| formula | system | method | remark | average effective coordination number of Dy | mean Dy bond length [Å] | average effective coordination number of Zr | mean Zr bond length [Å] | average effective coordination number of O | mean O bond length [Å] |
|---|---|---|---|---|---|---|---|---|---|
| vacancy-compensated Dy-doped Pca2₁ ZrO2, Dy on 18.8% of cation sites and vacancies on 4.69% of O sites | fully relaxed Zr26Dy6O61 supercell, one special quasi-random structure | r2SCAN+rVV10 | the polar phase is strongly distorted; a more distorted form of the stress-free polar phase is lower | 6.5 | 2.288 | 6.5 | 2.143 | 3.4 | 2.162 |